DFT results

clean Ir(111), Cl atom (bonded to Al) of intact adsorbed AlMeCl2, θ = 0.98 nm⁻²; r²SCAN+rVV10; bond length Cl-Al 2.11 Å; height above the adsorbate-free surface's top heavy atom 3.8 Å
Mo(110) surface with a 1/2 ML (2×1) oxygen overlayer in threefold sites, surface Mo atom (bonded to O and 10 Mo, and to N of the adsorbate; 0.9 Å below the adsorbate-free surface's top heavy atom; one of 2 alike) beside the adsorbed product of the step Ti(NMe2)4 → Ti(NMe2)3* + NMe2*, θ = 0.89 nm⁻²; r²SCAN on r²SCAN+rVV10 geometries (remark: the product may have lower forms); Bader charge of Mo (ground state) 0.48 e; Bader charge of Mo (with the core hole, counting its charge) 0.04 e; range of the initial-state Mo 3d5/2 shifts over the like atoms (highest less lowest) 0.08 eV
polar o-Hf₀.₅Zr₀.₅O₂ with 6.25% of the cations replaced by Ge, (001)-oriented film at -3% epitaxial strain, biaxial, one Hf₁₅Zr₁₅Ge₂O₆₄ special quasirandom structure, uniform switching through the t-phase; HSE06 on r²SCAN+rVV10 geometries (remark: not checked against measurements); switching barrier 67.0 meV per formula unit
H diffusion along the Σ9 (221)[1-10] symmetric tilt grain boundary in fcc Rh; RPBE (remark: the same calculation in r2SCAN missed its lab check); segregation energy from its most stable site in bulk Rh (negative if bound) -0.27 eV